Calculated properties

Q: What does r2SCAN+rVV10 give for LaHfRh (Pnma)?
A: The E<sub>form</sub> is -0.54 eV per atom.